{"formula": "F2O2TlV", "sg": "P21/m", "xc": "r2SCAN", "O 2p PDOS per atom integrated over occupied states": 4.7, "mean energy of the filled oxygen 2p states measured from the valence band edge [eV]": -2.38, "F 2p PDOS per atom integrated over occupied states": 5.5, "mean energy of the filled fluorine 2p states measured from the valence band edge [eV]": -3.29}
{"formula": "C11H10AgF3N6O3S", "sg": "P-1", "xc": "r²SCAN+rVV10", "N 2p PDOS per atom integrated over occupied states": 3.2, "mean energy of the filled nitrogen 2p states measured from the valence band edge [eV]": -5.10, "H 1s PDOS per atom integrated over occupied states": 0.7, "mean energy of the filled hydrogen 1s states measured from the valence band edge [eV]": -6.65, "S 3p PDOS per atom integrated over occupied states": 1.4, "mean energy of the filled sulfur 3p states measured from the valence band edge [eV]": -6.72}
{"formula": "K2LiSe4U", "sg": "P2/m", "xc": "r²SCAN+rVV10", "K 3p PDOS per atom integrated over occupied states": 6.0, "mean energy of the filled potassium 3p states measured from the valence band edge [eV]": -13.24, "U 6d PDOS per atom integrated over occupied states": 2.6, "U 5f PDOS per atom integrated over occupied states": 2.8, "mean energy of the filled uranium 5f states measured from the valence band edge [eV]": -0.63, "Se 4p PDOS per atom integrated over occupied states": 4.7}
{"formula": "Br6CsCuI", "sg": "P1", "xc": "r²SCAN+rVV10", "Cs 5p PDOS per atom integrated over occupied states": 6.0, "mean energy of the filled cesium 5p states measured from the valence band edge [eV]": -6.87, "Cu 3d PDOS per atom integrated over occupied states": 9.4, "mean energy of the filled copper 3d states measured from the valence band edge [eV]": -1.99, "I 5p PDOS per atom integrated over occupied states": 4.2, "mean energy of the filled iodine 5p states measured from the valence band edge [eV]": -3.68}
{"formula": "BiLuO6Ra2", "sg": "Fm-3m", "xc": "r2SCAN", "Bi 6p PDOS per atom integrated over occupied states": 1.2, "mean energy of the filled bismuth 6p states measured from the valence band edge [eV]": -3.73, "O 2p PDOS per atom integrated over occupied states": 5.1, "mean energy of the filled oxygen 2p states measured from the valence band edge [eV]": -1.47}
{"formula": "Co8PtRh2", "sg": "C2/m", "xc": "r2SCAN", "Co 3d PDOS per atom integrated over occupied states": 7.7, "normalized first moment of the occupied Co 3d projected density of states about EF [eV]": -2.92, "Rh 4d PDOS per atom integrated over occupied states": 8.4, "normalized first moment of the occupied Rh 4d projected density of states about EF [eV]": -3.16, "Pt 5d PDOS per atom integrated over occupied states": 9.1, "normalized first moment of the occupied Pt 5d projected density of states about EF [eV]": -4.22}
{"formula": "GaPd6Sn2", "sg": "P-62m", "xc": "r2SCAN", "Pd 4d PDOS per atom integrated over occupied states": 9.4, "normalized first moment of the occupied Pd 4d projected density of states about EF [eV]": -2.90, "Ga 4s PDOS per atom integrated over occupied states": 1.2, "normalized first moment of the occupied Ga 4s projected density of states about EF [eV]": -6.98, "Ga 4p PDOS per atom integrated over occupied states": 2.1, "normalized first moment of the occupied Ga 4p projected density of states about EF [eV]": -3.68}
{"formula": "MAX-phase GaNV2", "xc": "r2SCAN", "N 2p PDOS per atom integrated over occupied states": 4.1, "normalized first moment of the occupied N 2p projected density of states about EF [eV]": -6.38}
{"formula": "Rb3Sc3TiS8", "sg": "R-3m", "xc": "r²SCAN+rVV10", "Rb 4p PDOS per atom integrated over occupied states": 6.0, "mean energy of the filled rubidium 4p states measured from the valence band edge [eV]": -10.71, "Sc 3d PDOS per atom integrated over occupied states": 1.6, "Ti 3d PDOS per atom integrated over occupied states": 2.5, "S 3p PDOS per atom integrated over occupied states": 4.9, "mean energy of the filled sulfur 3p states measured from the valence band edge [eV]": -2.08}
{"formula": "Mn2Pd6Au", "sg": "Fmmm", "xc": "r2SCAN", "Mn 3d PDOS per atom integrated over occupied states": 5.4, "normalized first moment of the occupied Mn 3d projected density of states about EF [eV]": -3.08, "Pd 4d PDOS per atom integrated over occupied states": 9.4, "normalized first moment of the occupied Pd 4d projected density of states about EF [eV]": -2.51, "Au 5d PDOS per atom integrated over occupied states": 9.7, "normalized first moment of the occupied Au 5d projected density of states about EF [eV]": -4.63}
{"formula": "Fe3P8Pt", "sg": "P2/m", "xc": "r2SCAN", "Fe 3d PDOS per atom integrated over occupied states": 7.0, "normalized first moment of the occupied Fe 3d projected density of states about EF [eV]": -2.16, "Pt 5d PDOS per atom integrated over occupied states": 8.6, "normalized first moment of the occupied Pt 5d projected density of states about EF [eV]": -5.03, "P 3p PDOS per atom integrated over occupied states": 3.4, "normalized first moment of the occupied P 3p projected density of states about EF [eV]": -4.42}
{"formula": "ordered Hf0.25Ti0.75As", "sg": "P3m1", "xc": "r2SCAN", "Hf 5d PDOS per atom integrated over occupied states": 3.1, "Ti 3d PDOS per atom integrated over occupied states": 2.9, "normalized first moment of the occupied Ti 3d projected density of states about EF [eV]": -2.50, "As 4s PDOS per atom integrated over occupied states": 1.6, "normalized first moment of the occupied As 4s projected density of states about EF [eV]": -11.79, "As 4p PDOS per atom integrated over occupied states": 3.8}
{"formula": "CdCl5InMg", "sg": "C2/c", "xc": "r²SCAN+rVV10", "Cd 4d PDOS per atom integrated over occupied states": 10, "mean energy of the filled cadmium 4d states measured from the valence band edge [eV]": -7.99, "In 5s PDOS per atom integrated over occupied states": 2.0, "mean energy of the filled indium 5s states measured from the valence band edge [eV]": -1.85, "In 5p PDOS per atom integrated over occupied states": 0.8, "Cl 3p PDOS per atom integrated over occupied states": 5.7}
{"formula": "Tl3LaPu2S6", "sg": "C2/m", "xc": "r²SCAN+rVV10", "Pu 6d PDOS per atom integrated over occupied states": 2.0, "Pu 5f PDOS per atom integrated over occupied states": 5.3, "mean energy of the filled plutonium 5f states measured from the valence band edge [eV]": -0.58, "S 3p PDOS per atom integrated over occupied states": 4.6, "mean energy of the filled sulfur 3p states measured from the valence band edge [eV]": -2.75}
{"formula": "CsF5S", "sg": "P21/m", "xc": "r2SCAN", "Cs 5p PDOS per atom integrated over occupied states": 6.0, "mean energy of the filled cesium 5p states measured from the valence band edge [eV]": -5.57, "S 3p PDOS per atom integrated over occupied states": 1.8, "mean energy of the filled sulfur 3p states measured from the valence band edge [eV]": -6.23, "F 2p PDOS per atom integrated over occupied states": 5.4, "mean energy of the filled fluorine 2p states measured from the valence band edge [eV]": -3.66}
{"formula": "BiN3Sc4", "sg": "P63/mmc", "xc": "r2SCAN", "N 2p PDOS per atom integrated over occupied states": 4.2, "normalized first moment of the occupied N 2p projected density of states about EF [eV]": -4.29}
{"formula": "CCaNi3Zn", "sg": "P6/mmm", "xc": "r2SCAN", "Ni 3d PDOS per atom integrated over occupied states": 8.8, "normalized first moment of the occupied Ni 3d projected density of states about EF [eV]": -2.31, "Zn 3d PDOS per atom integrated over occupied states": 10, "normalized first moment of the occupied Zn 3d projected density of states about EF [eV]": -7.38, "C 2p PDOS per atom integrated over occupied states": 3.6, "normalized first moment of the occupied C 2p projected density of states about EF [eV]": -5.49}
{"formula": "monoclinic Gd2MoO6", "xc": "r2SCAN", "Gd 5d PDOS per atom integrated over occupied states": 1.1, "mean energy of the filled gadolinium 5d states measured from the valence band edge [eV]": -2.88, "Gd 4f PDOS per atom integrated over occupied states": 7.1, "mean energy of the filled gadolinium 4f states measured from the valence band edge [eV]": -2.44, "Mo 4d PDOS per atom integrated over occupied states": 3.4, "mean energy of the filled molybdenum 4d states measured from the valence band edge [eV]": -5.01}
{"formula": "Bi9In6K11", "sg": "P-1", "xc": "r²SCAN+rVV10", "K 3p PDOS per atom integrated over occupied states": 6.0, "mean energy of the filled potassium 3p states measured from the valence band edge [eV]": -14.93, "In 5s PDOS per atom integrated over occupied states": 1.2, "mean energy of the filled indium 5s states measured from the valence band edge [eV]": -5.26, "In 5p PDOS per atom integrated over occupied states": 1.9, "Bi 6s PDOS per atom integrated over occupied states": 1.7}
{"formula": "Co4Ir", "sg": "Imma", "xc": "r2SCAN", "Co 3d PDOS per atom integrated over occupied states": 7.7, "normalized first moment of the occupied Co 3d projected density of states about EF [eV]": -2.85, "Ir 5d PDOS per atom integrated over occupied states": 8.1, "normalized first moment of the occupied Ir 5d projected density of states about EF [eV]": -3.32}
{"formula": "Mn2NiCuN", "sg": "P4/mmm", "xc": "r2SCAN", "Mn 3d PDOS per atom integrated over occupied states": 5.5, "normalized first moment of the occupied Mn 3d projected density of states about EF [eV]": -3.34, "Ni 3d PDOS per atom integrated over occupied states": 8.8, "normalized first moment of the occupied Ni 3d projected density of states about EF [eV]": -2.15, "Cu 3d PDOS per atom integrated over occupied states": 9.8, "normalized first moment of the occupied Cu 3d projected density of states about EF [eV]": -3.07}
{"formula": "MnO3V", "sg": "Cmcm", "xc": "r²SCAN+U", "Mn 3d PDOS per atom integrated over occupied states": 5.1, "mean energy of the filled manganese 3d states measured from the valence band edge [eV]": -2.83, "V 3d PDOS per atom integrated over occupied states": 3.0, "mean energy of the filled vanadium 3d states measured from the valence band edge [eV]": -3.40, "O 2p PDOS per atom integrated over occupied states": 5.0, "mean energy of the filled oxygen 2p states measured from the valence band edge [eV]": -4.17}
{"formula": "As3CsHf2O12", "sg": "R-3c", "xc": "r2SCAN", "Cs 5p PDOS per atom integrated over occupied states": 6.0, "mean energy of the filled cesium 5p states measured from the valence band edge [eV]": -5.43, "Hf 5d PDOS per atom integrated over occupied states": 1.7, "mean energy of the filled hafnium 5d states measured from the valence band edge [eV]": -3.18, "As 4s PDOS per atom integrated over occupied states": 0.5, "mean energy of the filled arsenic 4s states measured from the valence band edge [eV]": -8.17}
{"formula": "BaPdAuGaSn", "sg": "P4/nmm", "xc": "r2SCAN", "Sn 5p PDOS per atom integrated over occupied states": 3.0, "normalized first moment of the occupied Sn 5p projected density of states about EF [eV]": -2.58}